Computed values

adsorbed HCOOH on Mo(110) with preadsorbed PF3 at 3.6 per nm², 1.12 nm² cell
functional: rev-vdW-DF2
shortest O-Mo distance (adsorbate O, surface Mo): 2.14 Å
shortest C-Mo distance (adsorbate C, surface Mo): 2.16 Å
maximum O-C bond length within the adsorbate: 1.44 Å
length of the C–H bond in the adsorbed state: 1.10 Å
length of the O–H bond in the adsorbed state: 0.99 Å